Formula, Symmetry, System, Functional, Remark, Result, lab value
PbI2, #64, -, GW (G0W0@PBE), -, calculated band-gap energy 3.12 eV, PbI2 (P-3m1): band gap = 2.55 eV
Mg4TiN4, #215, lattice parameters set to Mg4ZrN4 values, PET-MAD-S 1.6 (machine-learned potential), without LO-TO splitting, highest phonon wavenumber at q = 0 (without LO–TO splitting) 575 cm-1, -